Computed values

compound	symmetry	case	method	remark	result
InP (F-43m) with B on 6.25% of the In sites (1.2×10²¹ cm⁻³)	-	periodic array of neutral dopants, at the undoped r2SCAN+rVV10 lattice, no spin-orbit coupling	HSE06 on r2SCAN geometries	not checked against measurements	conduction electron group velocity as a fraction of the undoped band's at the filling level for one electron per dopant atom, corrected for folding by the dopant superlattice 0.91; unfolded CB spectral weight at EF assuming 1 e⁻ per dopant 70 %; site-projected CB weight on B (at the filling level for 1 electron/dopant) 5.4 %; CB weight on replaced host atom (undoped, at EF for n = N_dopant) 3.5 %
zircon (ZrSiO4)	-	La-La pair (La_Zr–La_Zr), charge -1, spin 1/2, about Cs symmetry, nucleus: O with 1 Si at 1.61 Å, 1 Zr at 2.09 Å and 1 La at 2.49 Å, 4.53 Å from the atom with the most spin	HSE	-	Np↑ − Np↓ in the atom's PAW sphere 0.047 electrons
surface site with coordination number 5 on α-AlF3(01-12)	-	ligand transfer F* + SiCl4 → Cl* + SiFCl3, which hands Cl to a top Al atom (originally bonded to 5 F), periodic surface cell, 1.92 nm² in area	RPBE//r2SCAN+rVV10	not checked against measurements; the ligand ends on another atom	ΔE_reaction, most strongly bound state found to noninteracting products 0.08 eV
initial complex of SiH2(CH3)2 with BH3 on the gas-phase ligand-exchange pathway to SiH3CH3 + BH2CH3	-	multiplicity = 1	r2SCAN-D4//ωB97X-D3(BJ)	not checked against measurements	enthalpy at 298 K with respect to the infinitely separated reactants -75.9 kJ/mol
amorphous HfO2 on monolayer WSe2	-	Hf atom (bonded to 1 H at 1.87 Å and 6 O at 2.03 to 2.51 Å; bonded to the added H; 2.7 Å into the amorphous HfO2 from the interface) at interstitial H (charge -1; 1.2 Å into the amorphous HfO2 from the interface) in a stack	r2SCAN ΔSCF on HSE06+D3(BJ) geometries	atoms' shifts narrowly missed their lab check; one small model of the interface; the frozen core made Hf's shifts 21% too large in test molecules	Hf 4f CLS vs. the same atom with the defect absent -1.00 eV
WSi2	I4/mmm, no. 139	solute Fe atoms, chemical potentials bounded by the elemental phases or spontaneous vacancy formation, competing compounds not considered	PBEsol on r2SCAN geometries	the same calculation in r2SCAN missed its lab check; may not be converged with the cell's size; this route is in doubt	activation energy for W-vacancy-mediated diffusion at equilibrium under W-rich conditions, referenced to the most stable site 9.78 eV; Q (V_W mechanism, equilibrium, Si-rich, from the most stable site) 8.44 eV
homolysis of the WF5(thf)–F bond in gas-phase WF6(thf)	-	thf: tetrahydrofuran	B2GP-PLYP-D3(BJ)//ωB97X-D3(BJ)	not checked against measurements	BDE(0 K) 3.74 eV
reaction SiH2I2* → SiHI2* + H* on Si-terminated IrSi(011) (axes b < a < c) precovered with 2.5 CH2CHCH2 per nm²	-	slab area 1.57 × 10⁻¹⁴ cm² per cell	r2SCAN+rVV10//rev-vdW-DF2	the same calculation in rev-vdW-DF2 missed its lab check on clean surfaces' barriers; the layer rearranges into a higher form than its reference, and a lower one may exist	reverse barrier height, Eb,rev, from products at infinite separation on the surface 2.28 eV
breaking of the Sn-O bond in a cluster model of SnO2, Sn(OH)3-OSn(OH)3, on reaction with F⁻ in the aqueous phase	-	extra explicit waters: 6, etchant: 1 M, path: new group binds to the metal first	PBE0-D3(BJ)/SMD//B3LYP-D4	this method missed its lab check; rough, as its top isn't a saddle; the metal has fewer neighbors than in many solids, so may react far more easily than its film; the metal may hold too few waters; ωB97M-V's barriers on metals are below measured ones; forms with a further bridge, which can be much lower, were left out	Δ‡G at 25 °C (greatest increase from the reactants or any preceding local minimum) 42.4 kJ/mol; log10(k_Eyring/s⁻¹) per bond at 25 °C with 1 mol/L etchant 5.4
amorphous multicomponent oxide with In, Ga and Zn cations in a mole ratio of 5:1:6	-	In atom (neighbours O at 2.09, 2.11, 2.25 and 2.26 Å; H at 1.82 Å; nearest metal Zn at 2.86 Å; 1.82 Å from the defect) at an O vacancy with one H 2.4 Å away (charge -1; as H on metal; the missing O was bonded to 1 In and 2 Zn; the metals nearest to the vacant site are Zn at 1.5 Å, Zn at 1.6 Å, In at 2.4 Å, Zn at 2.8 Å and Zn at 2.9 Å)	LAK ΔSCF on r2SCAN geometries	not checked against measurements; a learned potential made the glass; it may ionize in a larger cell; metals trap two of the electrons, and in HSE06 such forms are almost never as stable as charge +1; without the cell's charged background, about 0.2 eV higher per unit of positive charge	indium 3d core-level binding energy minus its mean value in the film without defects 0.06 eV
bare GaN(10-10) surface	-	ordered monolayer of the amine C10H6F17N (R-NH2 → RNH2*, R = 1H,1H,2H,2H-perfluorodecyl), 2.43 molecules per square nanometre, with 2 in the computational cell	r2SCAN+rVV10 on rev-vdW-DF2 geometries	not checked against measurements; protons moved, so the layer isn't quite the equation's product	ΔE_rxn per molecule (vs uncoated surface + gas, negative if favourable) -3.14 eV
1T-HfS2	P-3m1	Sn on S's site	HSE	a charge may not be stable	charge-state transition level (0/-) under the CBM 0.08 eV
the aqueous cleavage of the Sn-O bond of Sn(OH)F2-OSn(OH)3 (a cluster model of SnO2) by F⁻	-	3 further explicit waters, etchant at 1 mol/L, a path on which the metal first binds the new group	r2SCAN-D4/SMD//B3LYP-D4	this method missed its lab check; the vibrations don't confirm a saddle; includes the metal's uptake of water; the metal may hold too few waters; forms with a further bridge, which can be much lower, were left out	Gibbs energy of activation for TS1 measured from the separated reactants (Sn-F formation and H transfer, 25 °C) -110.5 kJ/mol
amorphous multicomponent oxide with In, Ga and Zn cations in a mole ratio of 3:2:1	-	In atom (neighbours O at 2.12, 2.13, 2.13, 2.17 and 2.18 Å; nearest metal Zn at 2.99 Å; 2.37 Å from the defect) at an O vacancy (charge +2; the missing O was bonded to 2 In and 1 Ga; nearest metals Ga at 2.1 Å, In at 2.4 Å, In at 2.4 Å, In at 3.5 Å and Ga at 3.7 Å)	HSE06 on r2SCAN geometries	such values missed their lab check, which had only other elements; a learned potential made the glass	¹¹⁵In quadrupolar coupling constant C_Q 193 MHz; asymmetry parameter of the nuclear quadrupole interaction 0.69
step Al(CH3O)* → Al* + CH3O* on the Al-terminated Al3Ta(110) face	-	-	optB88-vdW//rev-vdW-DF2	the same calculation in rev-vdW-DF2 missed its lab check	ETS − EIS, with the adsorbed reactant as initial state 0.26 eV
wurtzite ZnO	P63mc	Ag on Zn's site next to Si on Zn's site, charge +1	r²SCAN	such values missed their lab check	defect-induced change in the 1s binding energy of one oxygen atom 3.7 Å from the center of the defect (initial-state model, relative to the perfect crystal) -0.24 eV